Computed values

- Co (P63/mmc, hexagonal), (0001) cleavage with Te replacing Co atoms at the fracture plane, Te areal density 4.78 nm⁻², i.e. 1 per 4 in-plane primitive cells, uncharged cell, interlayer spacing 1.98 Å at the cut: RPBE on rescaled PBEsol geometries (remark: not checked against measurements) relaxed W_sep (total for the two surfaces) 1.846 J m⁻²